According to PBEsol+DMFT, Au₄MnSe₄ (I4̄2m, tetragonal) (using the Au₄MnTe₄ cell parameters) has a largest lasting moment of a d shell in the paramagnet of 4.181 μB and a largest instantaneous moment of a d shell of 4.257 μB.
At the PBEsol+DMFT level, L21 InMnAu₂ (using the MgMnAu₂ cell parameters) shows a largest lasting moment of a d shell in the paramagnet of 3.669 μB and a largest instantaneous moment of a d shell of 3.776 μB.
At the PBEsol+DMFT level, α-NiMoO₄ (C2/m, monoclinic) (+0.8% isotropic strain within the (100) plane) shows a largest lasting moment of a d shell in the paramagnet of 1.847 μB and a largest instantaneous moment of a d shell of 1.896 μB.
According to PBEsol+DMFT, Zr3VN (C2/m) has a largest lasting moment of a d shell in the paramagnet of 0.314 μB, a largest instantaneous moment of a d shell of 1.878 μB and a mass enhancement of the quasiparticles of 1.149.
According to PBEsol+DMFT, NiPt (Pmma, orthorhombic) (under an applied pressure of 6 GPa) has a largest lasting moment of a d shell in the paramagnet of 0.348 μB, a largest instantaneous moment of a d shell of 1.066 μB and a mass enhancement of the quasiparticles of 1.650.
At the PBEsol+DMFT level, RbFeCl₃ (Pm3̄m, cubic) (uniaxially strained by -1.5% along [001]) shows a largest lasting moment of a d shell in the paramagnet of 3.832 μB and a largest instantaneous moment of a d shell of 3.854 μB.
According to PBEsol+DMFT, Cu3TeF8 (C222) has a largest lasting moment of a d shell in the paramagnet of 0.000 μB, a largest instantaneous moment of a d shell of 0.082 μB and a mass enhancement of the quasiparticles of 1.000.
According to PBEsol+DMFT, W₃MoCu₂Co₁₀ (P4/mmm, tetragonal) (under an applied pressure of 7.5 GPa) has a largest lasting moment of a d shell in the paramagnet of 0.483 μB, a largest instantaneous moment of a d shell of 1.759 μB and a mass enhancement of the quasiparticles of 1.524.
According to PBEsol+DMFT, W₂VS₄Te₂ (P3m1, trigonal) has a largest lasting moment of a d shell in the paramagnet of 0.831 μB, a largest instantaneous moment of a d shell of 2.062 μB and a mass enhancement of the quasiparticles of 1.666.
According to PBEsol+DMFT, MoCo5PtAl (Amm2) has a largest lasting moment of a d shell in the paramagnet of 0.375 μB, a largest instantaneous moment of a d shell of 1.779 μB and a mass enhancement of the quasiparticles of 1.593.
At the PBEsol+DMFT level, Fe₄PtNi (P6/mmm, hexagonal) shows a largest lasting moment of a d shell in the paramagnet of 1.744 μB and a largest instantaneous moment of a d shell of 2.338 μB.
According to PBEsol+DMFT, Rh4Co5Ni (P-6m2) has a largest lasting moment of a d shell in the paramagnet of 0.950 μB, a largest instantaneous moment of a d shell of 1.688 μB and a mass enhancement of the quasiparticles of 2.153.
According to PBEsol+DMFT, NbCu₇ (Fm3̄m, cubic) (using the CrCu₇ cell parameters) has a largest lasting moment of a d shell in the paramagnet of 0.987 μB, a largest instantaneous moment of a d shell of 1.989 μB and a mass enhancement of the quasiparticles of 1.553.
At the PBEsol+DMFT level, Cs2RhCl4IBr (I4mm) shows a largest lasting moment of a d shell in the paramagnet of 0.625 μB and a largest instantaneous moment of a d shell of 1.364 μB.
According to PBEsol+DMFT, BaSrRu₂O₆ (Imm2, orthorhombic) has a largest lasting moment of a d shell in the paramagnet of 1.153 μB, a largest instantaneous moment of a d shell of 1.827 μB and a mass enhancement of the quasiparticles of 2.424.
At the PBEsol+DMFT level, Co₆Cu₂AgAl₆ (Fmmm, orthorhombic) shows a largest lasting moment of a d shell in the paramagnet of 0.554 μB, a largest instantaneous moment of a d shell of 1.463 μB and a mass enhancement of the quasiparticles of 2.063.
According to PBEsol+DMFT, Ni₄Cu₃ (I4/mmm, tetragonal) ((001)-plane biaxial strain: +1.5%, cell clamped out of plane) has a largest lasting moment of a d shell in the paramagnet of 0.307 μB, a largest instantaneous moment of a d shell of 1.017 μB and a mass enhancement of the quasiparticles of 2.199.
At the PBEsol+DMFT level, MnRuGe (P63/mmc) (on the lattice of MnCoGe) shows a largest lasting moment of a d shell in the paramagnet of 2.672 μB and a largest instantaneous moment of a d shell of 3.022 μB.
According to PBEsol+DMFT, V₄NO (I4₁md, tetragonal) has a largest lasting moment of a d shell in the paramagnet of 0.228 μB, a largest instantaneous moment of a d shell of 1.847 μB and a mass enhancement of the quasiparticles of 1.355.
At the PBEsol+DMFT level, MAX-phase V₂GaC shows a largest lasting moment of a d shell in the paramagnet of 0.125 μB, a largest instantaneous moment of a d shell of 1.794 μB and a mass enhancement of the quasiparticles of 1.209.
According to PBEsol+DMFT, VFeCoRh (Pmmm, orthorhombic) has a largest lasting moment of a d shell in the paramagnet of 0.931 μB, a largest instantaneous moment of a d shell of 2.010 μB and a mass enhancement of the quasiparticles of 1.934.
At the PBEsol+DMFT level, LaFeCN (P4/nmm, tetragonal) (under an applied pressure of 10 GPa) shows a largest lasting moment of a d shell in the paramagnet of 0.235 μB, a largest instantaneous moment of a d shell of 1.732 μB and a mass enhancement of the quasiparticles of 1.387.
According to PBEsol+DMFT, Ru₂Co₄Ag (R3m, rhombohedral) has a largest lasting moment of a d shell in the paramagnet of 1.017 μB, a largest instantaneous moment of a d shell of 1.691 μB and a mass enhancement of the quasiparticles of 2.121.
At the PBEsol+DMFT level, MoAu₅ (Cmmm, orthorhombic) (remark: not the ground state) shows a largest lasting moment of a d shell in the paramagnet of 2.483 μB and a largest instantaneous moment of a d shell of 2.960 μB.